1. intermediate of the gas-phase silylation Ti(N(CH3)2)4 + SiH2Cl2 → Ti(N(CH3)2)3(SiHCl2) + HN(CH3)2, on the singlet surface, old Ti-N bond retained and new H-N bond formed, other reacting bonds absent: ωB97X-D3(BJ) relative entropy at 298 K and 1 bar (vs. separated reactants) -177.6 J/(mol K), total Hirshfeld charge of the reactant 1 fragment 0.51 e
2. reactant complex of the gas-phase silylation WH2Cp2 + Si2Cl6 → WH(SiCl3)Cp2 + SiHCl3, total electron spin 0: ωB97X-D3(BJ) relative entropy at 298 K and 1 bar (vs. separated reactants) -175.0 J/(mol K), total Hirshfeld charge of the reactant 1 fragment -0.03 e
3. gas-phase intermediate on the protolysis route from Ta(OH)$_2$Br$_3$ + H$_2$O to Ta(OH)$_3$Br$_2$ + HBr, on the singlet surface, old H-O bond retained and new Ta-O bond formed, other reacting bonds absent: ωB97X-D3(BJ) relative entropy at 298 K and 1 bar (vs. separated reactants) -146.8 J/(mol K), total Hirshfeld charge of the reactant 1 fragment -0.13 e
4. the reactant complex of the gas-phase ligand exchange RuCl4 + SiH(CH3)3 → RuHCl3 + SiCl(CH3)3, singlet: ωB97X-D3(BJ) (remark: a ground state's spin is unsure) relative entropy at 298 K and 1 bar (vs. separated reactants) -152.3 J/(mol K)
5. reactant complex of the gas-phase ligand exchange Cu(P(CH3)3)(acac) + Zn(C2H5)2 → Cu(P(CH3)3)(C2H5) + Zn(C2H5)(acac), singlet; acac: acetylacetonate: ωB97X-D3(BJ) relative entropy at 298 K and 1 bar (vs. separated reactants) -210.9 J/(mol K), total Hirshfeld charge of the reactant 1 fragment 0.21 e
6. reactant-complex minimum on the gas-phase potential energy surface for the oxidative addition Mo(CH$_2$CHCHCH$_2$)$_2$ + CH$_3$CH$_2$I → Mo(CH$_2$CHCHCH$_2$)$_2$(C$_2$H$_5$)I, triplet electronic state: ωB97X-D3(BJ) relative entropy at 298 K and 1 bar (vs. separated reactants) -168.2 J/(mol K), total Hirshfeld charge of the reactant 1 fragment -0.23 e, spin density summed over the first reactant's atoms 1.91
7. the reactant complex of the gas-phase ligand exchange Cu(P(CH3)3)(acac) + BH3 → CuH(P(CH3)3) + BH2OC(CH3)(CHC(CH3)(O)), singlet; acac: acetylacetonate: ωB97X-D3(BJ) relative entropy at 298 K and 1 bar (vs. separated reactants) -161.8 J/(mol K), total Hirshfeld charge of the reactant 1 fragment 0.40 e
8. reactant complex (RC) for Ti(CH$_3$)Cl$_3$ + CH$_3$CH(CH$_3$)OH → Ti(CH$_3$CH(CH$_3$)O)Cl$_3$ + CH$_4$ (protolysis, gas phase), total electron spin 0: ωB97X-D3(BJ) relative entropy at 298 K and 1 bar (vs. separated reactants) -168.7 J/(mol K), total Hirshfeld charge of the reactant 1 fragment -0.24 e
9. reactant adduct in the vapor-phase ligand-exchange step RuF5 + TiCl4 → RuClF4 + TiCl3F, quartet state: ωB97X-D3(BJ) relative entropy at 298 K and 1 bar (vs. separated reactants) -136.0 J/(mol K), total Hirshfeld charge of the reactant 1 fragment 0.03 e, spin density summed over the first reactant's atoms 3.00
10. product adduct in the gas-phase ligand-exchange reaction of ZrCl$_4$ with GeH$_4$ to give ZrHCl$_3$ and GeH$_3$Cl, total electron spin 0: ωB97X-D3(BJ) relative entropy at 298 K and 1 bar (vs. separated reactants) -116.1 J/(mol K), total Hirshfeld charge of the reactant 1 fragment -0.11 e
11. product complex of the gas-phase protolysis Ru(C2H5)Cp(CO)2 + CH3CH2OH → Ru(CH3CH2O)(C2H5)(CO)2 + CpH, total electron spin 0: ωB97X-D3(BJ) relative entropy at 298 K and 1 bar (vs. separated reactants) -169.2 J/(mol K), total Hirshfeld charge of the reactant 1 fragment 0.23 e
12. reactant-side complex along the gas-phase abstraction path from In(CH$_3$)$_3$ + NH$_2$ to In(CH$_2$)(CH$_3$)$_2$ + NH$_3$, doublet state: ωB97X-D3(BJ) relative entropy at 298 K and 1 bar (vs. separated reactants) -124.0 J/(mol K), In···N separation in the additional bonding contact between the reactants 2.04 Å, Mayer bond order of the additional In–N bond between the two reactants 1.02, total Hirshfeld charge of the reactant 1 fragment 0.27 e, spin density summed over the first reactant's atoms 0.97